r²SCAN+rVV10 gives the reaction Ge2H6(g) → GeH3* + GeH3* (dissociative adsorption) at two bonded surface atoms (bare Si and bare Si) on otherwise H-covered Si(110) (1.25 nm² cell) (remark: not checked against measurements) an adsorption energy before reaction (negative if bound) of -0.54 eV and a reaction energy (from the separated reactants to the product, at the best site found) of -2.57 eV.
ωB97X-D3(BJ) predicts that the gas-phase formation of Nb(SiH$_3$)F$_4$ and HF from NbF$_5$ and SiH$_4$ by silylation has a reaction entropy at 298 K and 1 bar of 24.9 J/(mol K) and a zero-point contribution to the reaction enthalpy of 0.6 kJ/mol.